rhombohedral AgAl4Ge2Y (11-20) (space group R-3m), d_slab = 4.2 Å | DFT-PBEsol | average DOS within approximately ±0.2 eV of the Fermi level 0.574 states/eV per atom
orthorhombic AgAlZr (001) (space group Cmcm), d_slab = 10.8 Å | HISS | average DOS within approximately ±0.2 eV of the Fermi level 0.392 states/eV per atom
orthorhombic Al6Cu2RuW (010) (space group Amm2), d_slab = 6.4 Å | DFT-HSE06 (remark: doubtful) | average DOS within approximately ±0.2 eV of the Fermi level 0.332 states/eV per atom
tetragonal AgLaNiSi2 (100) (space group P4/nmm), d_slab = 4.2 Å | DFT-r2SCAN (remark: doubtful) | average DOS within approximately ±0.2 eV of the Fermi level 0.477 states/eV per atom
Ti5MnPt6 (space group Immm), (001) surface, 5.9 Å film | DFT-r2SCAN (remark: doubtful) | average DOS within approximately ±0.2 eV of the Fermi level 0.786 states/eV per atom | DOS spin polarization near EF -2.95 % | max. atomic spin moment ms 3.895 μB
rhombohedral AlCV2 (11-20) (space group R3m), d_slab = 8.6 Å | mBEEF | average DOS within approximately ±0.2 eV of the Fermi level 0.591 states/eV per atom
W2Co3Pt4 (space group C2/m), (100) surface, 12.1 Å film | DFT-HSE06 | average DOS within approximately ±0.2 eV of the Fermi level 0.275 states/eV per atom | DOS spin polarization near EF -32.40 % | max. atomic spin moment ms 2.399 μB
tetragonal In4SbSe3 (100) (space group I4/mmm), d_slab = 8.8 Å | r2SCAN+D3(BJ) | average DOS within approximately ±0.2 eV of the Fermi level 0.314 states/eV per atom
orthorhombic Cu2FePt3 (010) (space group Cmmm), d_slab = 5.8 Å | DFT-HSE06 | average DOS within approximately ±0.2 eV of the Fermi level 0.304 states/eV per atom | DOS spin polarization near EF -25.11 % | max. atomic spin moment ms 3.845 μB
tetragonal AlIn2Zr (100) (space group I4/mmm), d_slab = 10.3 Å | WC (remark: doubtful) | average DOS within approximately ±0.2 eV of the Fermi level 0.630 states/eV per atom
monoclinic BCaIr (100) (space group C2/m), d_slab = 10.4 Å | DFT-PBEsol | average DOS within approximately ±0.2 eV of the Fermi level 0.329 states/eV per atom
orthorhombic N2OZr6 (001) (space group Pnnm), d_slab = 19.5 Å | DFT (LDA) | average DOS within approximately ±0.2 eV of the Fermi level 0.704 states/eV per atom
cubic AlIr2Zn (110) (space group Fm-3m), d_slab = 10.6 Å | WC (remark: doubtful) | average DOS within approximately ±0.2 eV of the Fermi level 0.519 states/eV per atom
orthorhombic IrSiY2 (010) (space group Amm2), d_slab = 10.3 Å | r2SCAN+D3(BJ)-ATM+SOC | average DOS within approximately ±0.2 eV of the Fermi level 0.765 states/eV per atom
WNiSi, (001) film, about 10 Å thick (on the ordered crystal's own axes), with Co for the outermost W | DFT-r2SCAN | average DOS within approximately ±0.2 eV of the Fermi level 0.536 states/eV per atom | DOS spin polarization near EF -10.82 % | max. atomic spin moment ms 1.687 μB
Sc5CoAg4 (space group P4/mmm) | BEEF-vdW | average DOS within approximately ±0.2 eV of the Fermi level 0.892 states/eV per atom | DOS spin polarization near EF 1.94 % | max. atomic spin moment ms 0.983 μB
orthorhombic IrLa3 (100) (space group Pnma), d_slab = 7.3 Å | DFT-HSE06 | average DOS within approximately ±0.2 eV of the Fermi level 0.862 states/eV per atom
orthorhombic CoMn5 (space group Cmmm) | SOGGA (remark: doubtful: the run may have ended in a false, metastable or unconverged electronic or spin state) | average DOS within approximately ±0.2 eV of the Fermi level 1.576 states/eV per atom | max. atomic spin moment ms 0.000 μB
hexagonal Al3CuSi2Zr3 (10-10) (space group P-62m), d_slab = 5.8 Å | DFT-r2SCAN | average DOS within approximately ±0.2 eV of the Fermi level 0.656 states/eV per atom
hexagonal Pd2Sc3Zn3 (10-10) (space group P-62m), d_slab = 17.9 Å | DFT-PBEsol | average DOS within approximately ±0.2 eV of the Fermi level 0.771 states/eV per atom
Ni (space group Fm-3m), (111) surface, 18.0 Å film | DFT-PBEsol | average DOS within approximately ±0.2 eV of the Fermi level 1.727 states/eV per atom | DOS spin polarization near EF -80.31 % | max. atomic spin moment ms 0.668 μB
rhombohedral Cd2HgO3 (10-10) (space group R-3m), d_slab = 4.9 Å | HLE17 (remark: doubtful: the run may have ended in a false, metastable or unconverged electronic or spin state) | average DOS within approximately ±0.2 eV of the Fermi level 0.380 states/eV per atom
tetragonal Ir8Pt (101) (space group I4/mmm), d_slab = 6.9 Å | DFT-PBEsol | average DOS within approximately ±0.2 eV of the Fermi level 1.385 states/eV per atom
hexagonal Bi2Sr6Zn (10-10) (space group P-62m), d_slab = 22.9 Å | BEEF-vdW (remark: doubtful) | average DOS within approximately ±0.2 eV of the Fermi level 0.552 states/eV per atom
Rh5Sn (space group Cmmm), (010) surface, 11.6 Å film | DFT-PBEsol | average DOS within approximately ±0.2 eV of the Fermi level 1.303 states/eV per atom
Mg3Y2Co2 (space group Cmmm), (100) surface, 7.4 Å film | DFT-HSE06 | average DOS within approximately ±0.2 eV of the Fermi level 0.546 states/eV per atom
trigonal Ni6Sc2Si (0001) (space group P-3m1), d_slab = 21.2 Å | DFT-HSE06 | average DOS within approximately ±0.2 eV of the Fermi level 0.299 states/eV per atom
tetragonal NNiSiY (100) (space group P4/nmm), d_slab = 5.4 Å | mBEEF (remark: doubtful) | average DOS within approximately ±0.2 eV of the Fermi level 0.481 states/eV per atom
trigonal Pt2RhRu5 (11-20) (space group P3m1), d_slab = 6.8 Å | DFT-PBEsol | average DOS within approximately ±0.2 eV of the Fermi level 1.388 states/eV per atom
YScSi (space group I4/mmm), (100) surface, 4.2 Å film | DFT-r2SCAN | average DOS within approximately ±0.2 eV of the Fermi level 1.272 states/eV per atom
cubic GaPd (001) (space group P2_13), d_slab = 9.8 Å | N12 | average DOS within approximately ±0.2 eV of the Fermi level 0.309 states/eV per atom
PtBiSe (space group P213), (001) surface, 12.9 Å film | r2SCAN+SOC | average DOS within approximately ±0.2 eV of the Fermi level 0.310 states/eV per atom